{"formula": "aqueous half-reaction [RuF(OH)(H2O)4]²⁺ + e⁻ ⇌ [RuF(OH)(H2O)4]⁺", "xc": "ωB97M-V/C-PCM//B3LYP-D4 with no outer waters and a literature proton hydration energy", "remark": "the same calculation in ωB97M-V/SMD missed its lab check", "standard potential E° vs. SHE [V]": 2.33}
{"formula": "the aqueous half-reaction [Ru(C4H4O6)(H2O)4]⁺ + e⁻ ⇌ [Ru(C4H4O6)(H2O)3] + H2O", "case": "ligand, in any protonation state: L-tartrate", "xc": "ωB97M-V/SMD//B3LYP-D4 with no outer waters and a literature proton hydration energy", "remark": "this method missed its lab check; the method's mean absolute error on like measurements is 0.49 V", "standard potential E° vs. SHE [V]": 0.40}
{"formula": "aqueous half-reaction [Fe(OH)(H2O)5]²⁺ + e⁻ ⇌ [Fe(OH)(H2O)5]⁺", "xc": "r2SCAN-D4/SMD//B3LYP-D4 with 12 explicit outer waters", "remark": "the method's mean absolute error on like measurements is 0.30 V", "standard potential E° vs. SHE [V]": 0.09}
{"formula": "aqueous half-reaction [VO(OH)2(H2O)2] + H2O + H⁺ + e⁻ ⇌ [V(OH)3(H2O)3]", "xc": "LC-ωPBE-D3(BJ)/SMD//B3LYP-D4 with no outer waters", "remark": "the same calculation in ωB97M-V/SMD missed its lab check; the method's mean absolute error on like measurements is 0.44 V", "standard potential E° vs. SHE [V]": 0.18}